Q: What does r2SCAN give for Zn₄Au₂Cu₃ (#12)?
A: The shortest Cu–Cu bond length is 2.58 Å, the shortest Zn–Zn bond length is 2.58 Å, the Cu–Zn nearest-neighbor distance is 2.62 Å and the Au–Zn nearest-neighbor distance is 2.67 Å.

Q: What does r2SCAN+rVV10 give for ZnIn2TeS3 (P1)?
A: The Zn–S nearest-neighbor distance is 2.34 Å, the In–S nearest-neighbor distance is 2.48 Å and the Zn–Te nearest-neighbor distance is 2.64 Å.

Q: What does r2SCAN give for Ti2Nb5 (I4/mmm)?
A: The shortest Nb–Nb bond length is 2.83 Å and the Ti–Nb nearest-neighbor distance is 2.84 Å.

Task: estimate the r2SCAN result for Sr2RhIrO8 (P-1).
Answer: Ir–O nearest-neighbor distance 1.79 Å, Rh–O nearest-neighbor distance 1.87 Å and Sr–O nearest-neighbor distance 2.47 Å

Q: What does r2SCAN give for Ni₂Mg₂Ge₃ (#12)?
A: The Ni–Ge nearest-neighbor distance is 2.38 Å and the Mg–Ni nearest-neighbor distance is 2.65 Å.

Q: What does r2SCAN+rVV10 give for MgGdCsSe₃ (#63)?
A: The Mg–Se nearest-neighbor distance is 2.52 Å, the Gd–Se nearest-neighbor distance is 2.91 Å and the Cs–Se nearest-neighbor distance is 3.63 Å.

Q: What does r2SCAN give for Cu₃Pd₄V (#123)?
A: The Pd–Cu nearest-neighbor distance is 2.62 Å and the V–Pd nearest-neighbor distance is 2.62 Å.

Q: What does r2SCAN give for Sn₇Ni₂Nd₃ (#65)?
A: The Ni–Sn nearest-neighbor distance is 2.48 Å and the Nd–Sn nearest-neighbor distance is 3.24 Å.

Q: What does r2SCAN give for Ag₃Cl₂F (#139)?
A: The Ag–F nearest-neighbor distance is 2.37 Å and the Ag–Cl nearest-neighbor distance is 2.55 Å.

Task: estimate the r2SCAN result for Pd₁₂Fe₆N (#166).
Answer: Fe–N nearest-neighbor distance 2.04 Å and Fe–Pd nearest-neighbor distance 2.62 Å

Task: estimate the r2SCAN+rVV10 result for Bi₄Ag₃ScBa₂ (#115).
Answer: Ag–Bi nearest-neighbor distance 2.83 Å, Sc–Bi nearest-neighbor distance 2.97 Å and Ba–Ag nearest-neighbor distance 3.72 Å

Task: estimate the r2SCAN result for Pt₃RhSi₄ (#6).
Answer: Pt–Si nearest-neighbor distance 2.39 Å and Rh–Si nearest-neighbor distance 2.39 Å

Task: estimate the r2SCAN+rVV10 result for C₂H₁₀Ce₂F₁₀N₂ (#15).
Answer: N–H nearest-neighbor distance 1.03 Å, H–C nearest-neighbor distance 1.09 Å, H–F nearest-neighbor distance 1.68 Å and Ce–F nearest-neighbor distance 2.20 Å

Q: What does r2SCAN+rVV10 give for Cs2RuBr6 (I4/mmm)?
A: The Ru–Br nearest-neighbor distance is 2.47 Å and the Cs–Br nearest-neighbor distance is 3.72 Å.

Q: What does r2SCAN give for ScCuKS₃ (#11)?
A: The Cu–S nearest-neighbor distance is 2.27 Å, the Sc–S nearest-neighbor distance is 2.55 Å and the K–S nearest-neighbor distance is 3.17 Å.

Task: estimate the r2SCAN result for HfTiRu (Imma).
Answer: Ti–Ru nearest-neighbor distance 2.59 Å and Hf–Ru nearest-neighbor distance 2.89 Å

Q: What does r2SCAN+rVV10 give for Y₅Sb₂ (#15)?
A: The Y–Sb nearest-neighbor distance is 3.02 Å.

Q: What does r2SCAN give for RuFeMn₂ (#216)?
A: The Mn–Fe nearest-neighbor distance is 2.61 Å, the shortest Mn–Mn bond length is 2.61 Å and the Mn–Ru nearest-neighbor distance is 2.61 Å.

Q: What does r2SCAN+rVV10 give for Mg₂LiCs₃Br₈ (#164)?
A: The Mg–Br nearest-neighbor distance is 2.43 Å, the Li–Br nearest-neighbor distance is 2.74 Å and the Cs–Br nearest-neighbor distance is 3.43 Å.

Q: What does r2SCAN+rVV10 give for MnPbCaSe₃ (#63)?
A: The Mn–Se nearest-neighbor distance is 2.49 Å, the Ca–Se nearest-neighbor distance is 2.95 Å and the Pb–Se nearest-neighbor distance is 3.11 Å.

Q: What does r2SCAN give for Y2ThSi4 (Immm)?
A: The shortest Si–Si bond length is 2.33 Å, the Y–Si nearest-neighbor distance is 2.95 Å and the Th–Si nearest-neighbor distance is 3.14 Å.

Task: estimate the r2SCAN result for AlMg₂Sc₆ (#164).
Answer: Sc–Al nearest-neighbor distance 2.94 Å, shortest Sc–Sc bond length 2.99 Å and Sc–Mg nearest-neighbor distance 3.09 Å

Q: What does r2SCAN give for NpCeSr₂N₄ (#10)?
A: The Np–N nearest-neighbor distance is 2.39 Å, the Ce–N nearest-neighbor distance is 2.44 Å and the Sr–N nearest-neighbor distance is 2.71 Å.

Task: estimate the r2SCAN result for Sn₃Rh₂Ba (#63).
Answer: Rh–Sn nearest-neighbor distance 2.65 Å and Ba–Sn nearest-neighbor distance 3.49 Å